First-principles data

| Crystal | Symmetry | Functional | Result |
|---|---|---|---|
| Fe2CoSr3O9 | C2/m, No. 12 | r²SCAN+U | resistivity times mean free path along worst axis 78.3 ×10⁻¹⁶ Ω m²; spin polarisation of current 100 % |
| Cu2Rh2La3Ge2Si2 | Immm, No. 71 | r2SCAN | colour CIELAB (L*) 72; colour CIELAB (a*) 1; colour CIELAB (b*) 3; colour CIELAB (C*) 3 |
| Ga3CuPd4Sr2 | P-4m2, No. 115 | r2SCAN | elastic constant (C11) 114 GPa; elastic constant (C12) 61.5 GPa; elastic constant (C13) 85.7 GPa; elastic constant (C33) 115 GPa; elastic constant (C44) 28.7 GPa; elastic constant (C66) 9.6 GPa |
| Al5PdIrSr | Imm2, No. 44 | r2SCAN | mean Bader basin volume (Sr) 19.1 Å³; mean Bader basin volume (Ir) 40.4 Å³; mean Bader basin volume (Pd) 34.6 Å³; mean Bader basin volume (Al) 11.5 Å³ |
| Ga5IrSr | P4/mmm, No. 123 | r2SCAN | colour CIELAB (L*) 82; colour CIELAB (a*) 0.00; colour CIELAB (b*) 4; colour CIELAB (C*) 4 |
| Yb4AmO10B3 | Cm, No. 8 | r2SCAN | formation energy -3.10 eV per atom |
| HfZn22 | Fd-3m | r2SCAN | states at the Fermi level 0.15 per eV per atom |
| Ti2TlBr6 | C2/m, No. 12 | r²SCAN+U+rVV10 | energy above hull 32 meV/atom; density 4.48 g/cm³; formation energy with spin-orbit coupling -1.282 eV/atom |